Q: What does r²SCAN+rVV10 give for the reaction O-H* + Hf(OtBu)4 → O-Hf(OtBu)3* + tBuOH (Hf(OtBu)4 = tetrakis(tert-butoxo)hafnium) on amorphous HfO2 surface with an OH density of 6.7 nm⁻² (slab cell with a surface area of 2.39 nm²) (remark: one patch of a glass that a learned potential made)?
A: The Bader charge of the reacting Hf atom at the transition state is 2.71 e.

Task: estimate the r²SCAN+rVV10 result for the reaction O-HfCl3* + H2O → O-HfCl2(OH)* + HCl (co-reactant's ligand exchange; following O-H* + HfCl4 → O-HfCl3* + HCl; the grafted Hf is bonded to one O and one OH of the surface) on α-cristobalite SiO2(101) with 4.9 single silanols per nm² (1.63 nm² cell).
Answer: Bader charge of the reacting Hf atom at the transition state 2.61 e, Bader charge of the reacting Cl atom at the transition state -0.34 e, Bader charge of the reacting O atom at the transition state -1.28 e and Bader charge of the reacting H atom at the transition state 0.36 e